DFT results

- ordered Mg0.5Zn0.5O (space group P3m1), ordering with P3m1 symmetry, 50% of pairs unlike: GGA-PBEsol E − E(P3m1 order, 25% unlike pairs) -4.380 meV atom⁻¹
- ordered Mg0.625Cd0.375S (space group P-42m): HSE (remark: doubtful: it includes the strain energy of another functional's geometry) energy relative to the ordered P-4 structure 1.116 meV atom⁻¹
- CoPd2Si6 (space group Immm): LDA (VWN) DOS at the Fermi level 0.196 states/eV per atom
- SrRuO3 (space group I4/mcm): r²SCAN unit-cell edge length a 5.525 Å, lattice parameter c 7.986 Å, crystallographic density D_x 6.449 g/cm³, nearest-neighbor distance averaged over all atoms 2.102 Å, shortest bond length from Ru to its first coordination sphere 1.983 Å, maximum distance from Ru to its first-shell neighbors 1.997 Å; vs measured: SrRuO3 (orthorhombic, Pnma): density = 6.484 g/cm³
- YScGa4N6 (space group Cm): SevenNet-l3i5 (machine-learned potential) (remark: without LO-TO splitting) highest Γ-point phonon frequency 626 cm⁻¹
- CoNi2PtSi4 (space group Pm): optB88-vdW density of electronic states g(E) within roughly 0.2 eV on either side of the Fermi level 0.284 states/eV per atom
- N6Nb2Ti3V (space group Amm2), ε_biax = +3% in the (001) plane: GGA-PBE volume per atom 10.3 Å3/atom
- Ca2CoMnO6 (space group P4/mmm): PET-OMat-S (machine-learned potential) bulk elastic modulus 119 GPa